{"formula": "monoclinic ZrO₂", "sg": "P2₁/c", "case": "native O interstitial neighboring Ta incorporated on the Zr sublattice, most favourable atomic arrangement for each defect charge", "xc": "r²SCAN", "remark": "not checked against measurements", "ΔV_rel (q = -1, EF = EV) [Å3]": -2.5, "relaxation volume of the defect with charge -1, electron chemical potential at the CBM [Å3]": -2.6, "strain derivative of the defect formation energy, dE_f/dε, for biaxial tension in the (001) plane, q = -1, EF at the VBM [meV/%]": 116, "first derivative of the defect formation energy with respect to tensile strain, [100] uniaxial stress, q = -1, Fermi level pinned at the top of the valence band [meV/%]": 49}
{"formula": "ZB GaAs", "case": "Au incorporated on the Ga sublattice, most favourable atomic arrangement for each defect charge", "xc": "HSE06", "ΔV_rel (q = -2, EF = EV) [Å3]": 6.1, "relaxation volume of the defect with charge -2, electron chemical potential at the CBM [Å3]": -31.4, "strain derivative of the defect formation energy, dE_f/dε, for biaxial tension in the (001) plane, q = -2, EF at the VBM [meV/%]": -32, "first derivative of the defect formation energy with respect to tensile strain, [110] uniaxial stress, q = -2, Fermi level pinned at the top of the valence band [meV/%]": -16}
{"formula": "wurtzite GaN", "sg": "P6₃mc", "case": "vacant Ga site neighboring Sn incorporated on the Ga sublattice, most favourable atomic arrangement for each defect charge", "xc": "DD-r2SCAN", "remark": "not checked against measurements", "defect relaxation volume for q = 0 [Å3]": 8.2, "slope of the defect formation energy versus biaxial strain in the (001) plane (tensile positive) for charge state 0 [meV/%]": -185, "strain derivative of the defect formation energy for uniaxial stress along [100] (tensile strain positive), charge state 0, minimum over defect orientations [meV/%]": -65, "highest slope of formation energy vs. tensile strain among defect orientations, uniaxial stress along [100], charge 0 [meV/%]": -56}
{"formula": "baddeleyite-type HfO₂", "case": "Sn incorporated on the Hf sublattice neighboring La incorporated on the Hf sublattice, most favourable atomic arrangement for each defect charge", "xc": "r²SCAN", "remark": "the pair may not be bound; not checked against measurements", "ΔV_rel (q = -3, EF = EV) [Å3]": 35.5, "relaxation volume of the defect with charge -3, electron chemical potential at the CBM [Å3]": 32.9, "strain derivative of the defect formation energy, dE_f/dε, for biaxial tension in the (001) plane, q = -3, EF at the VBM [meV/%]": -442, "first derivative of the defect formation energy with respect to tensile strain, [100] uniaxial stress, q = -3, Fermi level pinned at the top of the valence band [meV/%]": -296}
{"formula": "diamond cubic Si", "sg": "Fd-3m", "case": "Ga on Si's site next to Pt on Si's site, in its lowest form at each charge", "xc": "DD-r2SCAN", "ΔV_rel (q = +1, EF = EV) [Å3]": 1.6, "relaxation volume of the defect with charge +1, electron chemical potential at the CBM [Å3]": -1.1, "strain derivative of the defect formation energy, dE_f/dε, for biaxial tension in the (001) plane, q = +1, EF at the VBM [meV/%]": -13, "strain sensitivity of the defect formation energy under [110] uniaxial tensile stress, signed minimum over orientations (q = +1, Fermi level at VBM) [meV/%]": -11, "maximum strain derivative of the defect formation energy over orientations, uniaxial tension along [110], charge state +1, Fermi level at the VBM [meV/%]": -1}
{"formula": "Ge-I", "case": "C on a lattice site neighboring Al on a lattice site, most favourable atomic arrangement for each defect charge", "xc": "r²SCAN", "ΔV_rel (q = -1, EF = EV) [Å3]": -26.3, "relaxation volume of the defect with charge -1, electron chemical potential at the CBM [Å3]": -33.8, "strain derivative of the defect formation energy, dE_f/dε, for biaxial tension in the (001) plane, q = -1, EF at the VBM [meV/%]": 153, "first derivative of the defect formation energy with respect to tensile strain, [110] uniaxial stress, q = -1, Fermi level pinned at the top of the valence band [meV/%]": 75}
{"formula": "zinc blende SiC", "case": "Pt incorporated on the Si sublattice, most favourable atomic arrangement for each defect charge", "xc": "DD-r2SCAN", "remark": "the spin is unsure; not checked against measurements", "ΔV_rel (q = -1, EF = EV) [Å3]": 7.7, "relaxation volume of the defect with charge -1, electron chemical potential at the CBM [Å3]": 8.0, "strain derivative of the defect formation energy, dE_f/dε, for biaxial tension in the (001) plane, q = -1, EF at the VBM [meV/%]": -152, "first derivative of the defect formation energy with respect to tensile strain, [110] uniaxial stress, q = -1, Fermi level pinned at the top of the valence band [meV/%]": -80}
{"formula": "Cu2O", "sg": "Pn-3m", "case": "Zn on Cu's site next to a vacancy of O, in its lowest form at each charge", "xc": "r²SCAN", "remark": "not checked against measurements", "ΔV_rel (q = -1, EF = EV) [Å3]": -14.0, "relaxation volume of the defect with charge -1, electron chemical potential at the CBM [Å3]": -16.9, "minimum dE_f/dε over defect orientations for biaxial tensile strain in the (001) plane, q = -1, EF at the VBM [meV/%]": 25, "upper bound over defect orientations of the formation energy change per unit tensile biaxial strain in the (001) plane, charge -1, Fermi level at VBM [meV/%]": 32, "strain sensitivity of the defect formation energy under [110] uniaxial tensile stress, signed minimum over orientations (q = -1, Fermi level at VBM) [meV/%]": -1, "maximum strain derivative of the defect formation energy over orientations, uniaxial tension along [110], charge state -1, Fermi level at the VBM [meV/%]": 14}
{"formula": "wurtzite AlN", "sg": "P63mc", "case": "Sc on Al's site next to interstitial N, in its lowest form at each charge", "xc": "DD-r2SCAN", "remark": "not checked against measurements", "ΔV_rel (q = +1, EF = EV) [Å3]": 17.6, "relaxation volume of the defect with charge +1, electron chemical potential at the CBM [Å3]": 24.6, "strain derivative of the defect formation energy, dE_f/dε, for biaxial tension in the (001) plane, q = +1, EF at the VBM [meV/%]": -410, "strain sensitivity of the defect formation energy under [100] uniaxial tensile stress, signed minimum over orientations (q = +1, Fermi level at VBM) [meV/%]": -182, "maximum strain derivative of the defect formation energy over orientations, uniaxial tension along [100], charge state +1, Fermi level at the VBM [meV/%]": -74}
{"formula": "beta-Si3N4", "sg": "P63/m", "case": "B on Si's site next to Hf on Si's site, in its lowest form at each charge", "xc": "HSE06", "remark": "not checked against measurements", "ΔV_rel (q = -1, EF = EV) [Å3]": 4.8, "relaxation volume of the defect with charge -1, electron chemical potential at the CBM [Å3]": 2.5, "strain derivative of the defect formation energy, dE_f/dε, for biaxial tension in the (001) plane, q = -1, EF at the VBM [meV/%]": -75, "strain sensitivity of the defect formation energy under [100] uniaxial tensile stress, signed minimum over orientations (q = -1, Fermi level at VBM) [meV/%]": -105, "maximum strain derivative of the defect formation energy over orientations, uniaxial tension along [100], charge state -1, Fermi level at the VBM [meV/%]": 27}
{"formula": "β-Ga₂O₃", "sg": "C2/m", "case": "Zr incorporated on the Ga sublattice neighboring Fe incorporated on the Ga sublattice, most favourable atomic arrangement for each defect charge", "xc": "DD-r2SCAN", "remark": "not checked against measurements", "ΔV_rel (q = +1, EF = EV) [Å3]": 10.5, "relaxation volume of the defect with charge +1, electron chemical potential at the CBM [Å3]": 17.6}